Cl_Ni in orthorhombic dinickel silicide in Pnma (Ni site, Wyckoff 4c, nearest neighbor Si, dNN = 2.29 Å) was studied in RPBE + defect scattering theory (remark: not checked against measurements), where its residual resistivity in the dilute limit (averaged over directions) equals 38.8 μΩ cm per at.%.
Within rev-vdW-DF2//r²SCAN+rVV10, the reaction N-H* + HfCp2Me2 → N-Hf(C5H5)2Me* + CH4 (HfCp2Me2 = bis(cyclopentadienyl)dimethylhafnium) at a full inhibitor layer of acetic acid (bound by AcOH + NH2* → C2H3O2* + NH3; 4.3 per nm²), less one molecule per cell, on amorphous Si3N4 with 4.3 NH2 and 4.3 NH per nm² (1.16 nm² cell) (remark: not checked against measurements; its edge-sharing tetrahedra may be unusually reactive; one patch of a glass that a learned potential made; the slab has a lower form) is found to have a transition-state energy (relative to the separated reactants) of 0.85 eV, an activation barrier (from the adsorbed state) of 1.65 eV, a shift of the transition-state energy by the inhibitor (inhibited less uninhibited surface, each at its best site) of 0.67 eV, a reaction energy (from the separated reactants to the adsorbed products) of -1.21 eV and a reaction energy (from the separated reactants to the separated products) of -1.05 eV.
Within harmonic transition-state theory on optB88-vdW//rev-vdW-DF2, the dissociation of adsorbed MoO into adsorbed Mo and O on Mo(111) (remark: the same calculation in rev-vdW-DF2 missed its lab check on barriers) is found to have a log10 of the forward rate constant in s⁻¹ (200 °C) of 3.9, a log10 of the forward rate constant in s⁻¹ (300 °C) of 5.5, a log10 of the forward rate constant in s⁻¹ (400 °C) of 6.6 and a log10 of the backward rate constant in s⁻¹ (300 °C, per site at unit coverages) of 7.3.
An O atom (neighbours Zn at 1.91 Å (which has 4 O), Zn at 1.94 Å (4 O), In at 2.01 Å (5 O); 3.25 Å from the defect) at an O vacancy (charge +2; the missing O was bonded to 1 In, 1 Ga and 1 Zn; nearest metals Zn at 2.2 Å, In at 2.2 Å, Ga at 2.3 Å, Zn at 3.3 Å and In at 3.4 Å) in a-In–Ga–Zn–O with cation ratio In:Ga:Zn = 4:2:3 was studied in LAK ΔSCF on r²SCAN geometries (remark: not checked against measurements; a learned potential made the glass; without the cell's charged background, about 0.2 eV higher per unit of positive charge), where its core-level O 1s binding-energy shift (relative to its element's mean in the defect-free film) equals -1.02 eV.
adsorbed ClF3 on rutile TiO2(110) after fluorination to 5.2 terminal plus 5.2 bridging F per nm² (non-dissociative adsorption, θ = 0.87 nm⁻²) was studied in ωB97M-V//r²SCAN+rVV10 (remark: not checked against measurements; depends on the slab's thickness; the surface is metastable, as it has a lower form), where its adsorption energy (negative if bound) equals -0.29 eV.
Within DFT (r2SCAN), a Zn atom (bonded to 4 O; 2.87 Å from the defect) at an O vacancy holding two H (charge +2; as one H on metal and a hydroxyl; the missing O was bonded to 1 Ga and 2 Zn; nearest metals Ga at 1.8 Å, Zn at 1.9 Å, Zn at 2.9 Å, Ga at 3.3 Å and Zn at 3.4 Å) in a-In–Ga–Zn–O with cation ratio In:Ga:Zn = 1:1:4 (remark: not checked against measurements; a learned potential made the glass; without the cell's charged background, about 0.2 eV higher per unit of positive charge; with the core hole its sign may differ) is found to have an initial-state Zn 1s binding-energy shift (relative to its element's mean in the defect-free film) of 0.59 eV and an initial-state Zn 1s binding-energy shift (relative to the same atom without the defect) of 0.68 eV.
An O atom (bonded to 2 In, 1 Ga and 1 Zn; 3.13 Å from the defect) at interstitial H (charge -1; as H on metal; nearest metals Zn at 1.6 Å, In at 1.9 Å, In at 3.0 Å, Zn at 3.3 Å and Zn at 3.3 Å) in a-In–Ga–Zn–O with cation ratio In:Ga:Zn = 2:2:1 was studied in DFT (r2SCAN) (remark: such values missed their lab check; a learned potential made the glass; usually not the lowest form at this charge; includes a lasting rearrangement of the glass), where its quadrupole coupling C_Q of ¹⁷O equals -2.31 MHz and its field-gradient asymmetry η equals 0.85.
the gas-phase dissociative ionization e⁻ + Ir(iPr-amd)(CO) → Ir(iPr-amd)⁺ + CO + 2 e⁻ (iPr-amd: N,N'-diisopropylacetamidinato) was studied in ωB97M-V//ωB97X-D3(BJ) (remark: not checked against measurements; far from the other functionals), where its thermochemical threshold energy at 0 K equals 8.82 eV.
Within DFT (r2SCAN), P42/nmc HfO2 containing 1.56% uncompensated V_O per O site (constrained to polar-phase (001) (ε_biaxial = -2%), own most stable orientation, Hf32O63 per cell) (remark: not checked against measurements) is found to have a mean optical permittivity of 4.89.
Within DD-PBE0 on HSE06 geometries, V_Sn in rutile tin dioxide (spin-1/2 center with charge -1 and roughly C1 symmetry) (remark: the state is in doubt) is found to have a net spin on all the O atoms of 1.00 electrons and a net spin on all the Sn atoms of 0.00 electrons.
the aqueous-phase cleavage of the Si(OH)F-Si backbond by HF on an edge of the H-capped Si10 cage model of Si(100) (with 3 extra explicit water molecules and 1 M etchant, via an associative route) was studied in LC-ωPBE-D3(BJ)/SMD//B3LYP-D4 (remark: this method missed its lab check), where its Gibbs energy of the reactant complex relative to the separated reactants (25 °C) equals 14.9 kJ/mol, its Gibbs energy of the first transition state relative to the separated reactants (Si-F forms and 2 H transfers, 25 °C) equals 40.1 kJ/mol, its Gibbs energy of the first intermediate relative to the separated reactants (adduct, 25 °C) equals 26.6 kJ/mol, its Gibbs energy of the second transition state relative to the separated reactants (Si-Si breaks, 25 °C) equals 72.6 kJ/mol, its Gibbs energy of the second intermediate relative to the separated reactants (with the bond broken and a new group on the center, 25 °C) equals 64.7 kJ/mol and its Gibbs energy of the product complex relative to the separated reactants (25 °C) equals -68.0 kJ/mol.
Within PBE0-D3(BJ)/SMD//B3LYP-D4 with no outer waters, the aqueous conversion of [Ga(H2PO4)2(H2O)4]⁺ (octahedral, singlet, ligand bound by 2 phosphoryl O, protonated at phosphoryl O ×4) to [Ga(H2PO4)(H3PO4)(OH)(H2O)3]⁺ (octahedral, singlet, ligand bound by 2 phosphoryl O, protonated at phosphoryl O ×5) (balanced by liquid water; ligand, in any protonation state: phosphate) (remark: not checked against measurements) is found to have a standard Gibbs energy change at 25 °C of 2.7 kJ/mol.
Ru_Al in sapphire (aluminum oxide) (total spin moment of 0 μB in the -1 charge state and 1 μB in the -2 charge state) was studied in DD-r²SCAN + one-dimensional multiphonon theory with HSE06 coupling (remark: one charge is never the lowest (negative U); the carrier changes its orbital on the way; from an extrapolated curve; such values missed their lab check badly, and real capture can be far faster), where its direct multiphonon capture cross-section at 300 K (electron capture at charge -1) equals 4.1e-19 cm².
Within HSE06 on r²SCAN geometries, an In atom (bonded to 5 O at 2.10 to 2.23 Å) in amorphous In-Zn-O with In:Zn = 2:1 (quenched structure 2, no defects) (remark: such values missed their lab check, which had only other elements; a learned potential made the glass) is found to have a quadrupole coupling C_Q of ¹¹⁵In of 229 MHz.
Within RPBE ΔSCF on r²SCAN+rVV10 geometries, a Cl atom (bonded to Hf, and to W of the surface; one of 3 alike) of intact adsorbed HfCl4 on clean W(110) (adsorbate coverage of 0.88 per nm²) (remark: not checked against measurements) is found to have a core-level Cl 2p3/2 binding-energy shift (relative to Cl bonded to Hf in gaseous HfCl4, after adding the adsorbate-free surface's work function) of -2.59 eV.
wurtzite GaN with Zn on 16.7% of the cation sites and Si on 16.7% of the cation sites ((0001) film at +2% biaxial strain, one quasi-random Ga32Zn8Si8N48 cell, single domain) was studied in DFT (PBEsol) (remark: not checked against measurements), where its elastic constant C11 equals 301 GPa, its elastic constant C12 equals 98 GPa, its elastic constant C13 equals 89 GPa, its elastic constant C33 equals 336 GPa and its elastic constant C44 equals 91 GPa.
the gas-phase dissociative electron attachment e⁻ + SiHMe(OEt) → SiHMe⁻ + OEt was studied in B2GP-PLYP-D3(BJ)//ωB97X-D3(BJ) (remark: not checked against measurements; a structure keeps a stray imaginary mode), where its thermochemical threshold energy at 0 K equals 3.17 eV.
Within DFT (r2SCAN), an In atom (bonded to 6 O at 2.12 to 2.26 Å) in a-In–Ga–Zn–O with cation ratio In:Ga:Zn = 5:1:6 (quenched structure 4, no defects) (remark: such values missed their lab check, which had only other elements; a learned potential made the glass) is found to have a quadrupole coupling C_Q of ¹¹⁵In of -167 MHz and a field-gradient asymmetry η of 0.46.
layered hexagonal (held flat) ZnO with Li on 4.17% of the cation sites and In on 4.17% of the cation sites (stress-free, one quasi-random Zn44Li2In2O48 cell) was studied in DFT (PBEsol) (remark: not checked against measurements), where its lattice constant a equals 3.422 Å and its lattice constant c equals 4.493 Å.
a perovskite BaTiO3 supercell of 8 formula units with 2 Ti replaced by Ta and 1 Ba removed (lowest-energy arrangement identified, zero stress, space group Cm (No. 8)) was studied in r²SCAN+rVV10 (remark: not checked against measurements), where its share of O in the valence band edge equals 0.99, its share of Ti in the conduction band edge equals 0.67 and its share of Ta in the conduction band edge equals 0.28.
Within PBE0-D3(BJ), the gas-phase reaction cyclo[C(C(CH2)(CH3))CHCHC(CH3)CHCH] → cyclo[C(C(CH2)(CH3))CHCHC(CH2)CHCH] + H (remark: not checked against measurements) is found to have a reaction enthalpy at 298 K of 355.3 kJ/mol and a reaction entropy at 298 K and 1 bar of 102 J/(mol K).
Within r²SCAN ΔSCF, an O atom (neighbours In at 2.13 Å (which has 5 O), In at 2.16 Å (6 O), In at 2.22 Å (5 O), In at 2.31 Å (6 O)) in amorphous In-Ga-O with In:Ga = 3:1 (quenched structure 3, no defects) (remark: not checked against measurements; a learned potential made the glass) is found to have a core-level O 1s binding-energy shift (relative to its element's mean in the defect-free film) of 0.33 eV.
An O atom (bonded to 1 In, 1 Ga and 1 Zn; 2.48 Å from the defect) at interstitial H (charge -1; as H on metal; nearest metals Ga at 1.7 Å, Ga at 2.0 Å, Zn at 2.9 Å, Ga at 2.9 Å and Ga at 3.4 Å) in low-density non-crystalline InGaZnO4 (mass density 5.53 g/cm³) was studied in LAK on r²SCAN geometries (remark: such values missed their lab check; a learned potential made the glass; usually not the lowest form at this charge; includes a lasting rearrangement of the glass), where its quadrupole coupling C_Q of ¹⁷O equals 3.67 MHz.
Within DFT (r2SCAN), hexagonal silicon carbide in P6_3mc (4H structure, equitriaxial tensile stress) is found to have a distance between the Si-C neighbours that the load stretches most (at 0% mean linear strain) of 1.894 Å, a distance between the Si-C neighbours that the load stretches most (at 0.8% mean linear strain) of 1.910 Å, a distance between the Si-C neighbours that the load stretches most (at 2% mean linear strain) of 1.933 Å, a distance between the Si-C neighbours that the load stretches most (at 4% mean linear strain) of 1.973 Å, a distance between the Si-C neighbours that the load stretches most (at 6% mean linear strain) of 2.012 Å and a distance between the Si-C neighbours that the load stretches most (at 8% mean linear strain) of 2.052 Å.
Within hybrid DFT (HSE06), Na_Ta in B-tantala (remark: the host's gap is unsure) is found to have a transition level above valence band (+2/0) of 1.23 eV, a transition level below conduction band (+2/0) of 3.53 eV, a transition level above valence band (0/-1) of 1.80 eV and a transition level below conduction band (0/-1) of 2.96 eV.
the gas-phase reaction Ti(CH3)2Cp2 → Ti(CH3)Cp2 + CH3 was studied in a collision-limit estimate on PBE0-D3(BJ) with Lindemann falloff (remark: not checked against measurements), where its log10 of an upper bound on the rate constant in s⁻¹ (300 °C, in 100 Pa of N2) equals 4.1.
diffusion of the Al self-interstitial along the metastable form of the Σ5 (310)[001] symmetric tilt grain boundary in θ-CuAl2 was studied in DFT (PBEsol) (remark: not checked against measurements; metastable, as the host can rebuild around the defect; the defect's lowest form includes an antisite, and might come apart; a path might leave an antisite behind; may depend on the cell's width), where its migration barrier (along [1-30]) equals 0.75 eV, its migration barrier in the easiest direction minus the bulk's equals -0.22 eV and its migration barrier in the easiest direction minus the bulk's, plus the segregation energy equals -1.61 eV.
Within TASK, a V_O + NH complex near the a-HfO2/a-In2O3 interface (within non-crystalline HfO2, 5.4 Å from interface no. 1) (remark: one site in one model; a metastable level in HSE06; the same calculation in HSE06 missed its lab check) is found to have a transition level above valence band of amorphous In2O3 (+1/0) of 0.44 eV.
C(ads) on IrAl(110), Al/Ir-terminated was studied in RPBE//rev-vdW-DF2 (remark: the same calculation in rev-vdW-DF2 missed its lab check), where its formation energy (against CH4(g) and H2(g)) equals 2.87 eV.
An In atom (bonded to 6 O at 2.06 to 2.37 Å) in amorphous In2O3 (defect-free, quenched sample 2) was studied in HSE06 on r²SCAN geometries (remark: such values missed their lab check, which had only other elements; a learned potential made the glass), where its quadrupole coupling C_Q of ¹¹⁵In equals 212 MHz.
Within r²SCAN with HSE06 band edges, Ni_Cd in cubic cadmium sulphide in F-43m (at the chemical-potential limit giving the lowest formation energy, Δμ(Ni) = -0.14 eV, Δμ(Cd) = -0.75 eV (elemental references)) (remark: a lower state may be missing; not checked against measurements) is found to have a formation energy with Fermi level at valence band top (charge +2) of 0.91 eV.
an unsupported 8-cation-layer Hf0.5Zr0.5O2 (112) slab cleaved from the tetragonal P42/nmc phase (indices for lattice parameters 3.6, 3.6 and 5.2 Å, cation planes alternately Hf and Zr, ε_biaxial = -1.5%, pristine surfaces) was studied in r²SCAN+rVV10 (remark: not checked against measurements), where its mean bond length in cation layer 1 (counted from the face with the higher vacuum level) equals 2.115 Å, its mean bond length in cation layer 2 (counted from the face with the higher vacuum level) equals 2.108 Å, its mean bond length in cation layer 3 (counted from the face with the higher vacuum level) equals 2.165 Å, its mean bond length in cation layer 4 (counted from the face with the higher vacuum level) equals 2.121 Å, its mean bond length in cation layer 5 (counted from the face with the higher vacuum level) equals 2.137 Å and its mean bond length in cation layer 6 (counted from the face with the higher vacuum level) equals 2.160 Å.